We ran DFT-PBEsol on ordered Si0.25Ge0.75 (P3m1, No. 156) and found that its volume is 22 Å³ per atom.